HSE06 predicts that O on S's site in 2H-MoS2 (P63/mmc) (2H polytype, at the measured lattice, charge 0, C3v symmetry) has a mean separation of the defect's oxygen atom from 3 neighbouring molybdenum atoms of 2.054 Å.